First-principles data

With transition-state theory on ωB97M-V//r2SCAN+rVV10, we obtain for tricarbonyl(trimethylenemethane)ruthenium adsorbed on a full inhibitor layer of aniline (bound by aniline → C6H6N* + H*; 1.4 per nm²) on dried amorphous SiO2, with strained, exposed Si and 1.4 free OH per nm² (1.45 nm² cell, gas at 10 Pa) (remark: not checked against measurements; one patch of a glass that a learned potential made; the slab has a lower form; with estimated vibrations) a base-10 logarithm of the equilibrium fractional coverage of the intact adsorbate at 250 °C, without reactions of -7.7.